Calculated properties

| Formula | System | Functional | Remark | Shift in mean XPS binding energy difference (O 1s − In 3d), referenced to crystalline In2O3 [eV] | Change in the mean core-level separation E_b(O 1s) − E_b(Ga 2p) compared with the β-Ga2O3 crystal [eV] | Shift in mean XPS binding energy difference (O 1s − Zn 2p), referenced to crystalline ZnO [eV] |
|---|---|---|---|---|---|---|
| amorphous InGaZnO_x (In/Ga/Zn molar ratio 4/1/1) | no defects, quench #5 | LAK ΔSCF on r2SCAN geometries | such values missed their lab check; a learned potential made the glass | -0.04 | -0.36 | -0.49 |
| amorphous InGaZnO_x (In/Ga/Zn molar ratio 1/4/1) | no defects, quench #8 | r2SCAN ΔSCF | such values missed their lab check; a learned potential made the glass | 0.25 | -0.18 | -0.16 |